Computed values

Within transition-state theory on optB88-vdW//r2SCAN+rVV10, the reaction [C4H7O]* + Mo(PhEt)2 → [C4H7O]Mo(PhEt)* + PhEt (Mo(PhEt)2 = bis(ethylbenzene)molybdenum) at a full inhibitor layer of butanal (bound by butanal → C4H7O* + ½ H2; 5.6 per nm²) on TiN (100), bare (in-plane cell area 1.78 nm², pressure of the gas 10 Pa) (remark: not checked against measurements; a higher saddle may lie on the way; from a constrained structure, not a true saddle; with estimated vibrations) is found to have a lg of the reactive collision probability at the surface at 250 °C of -42.5.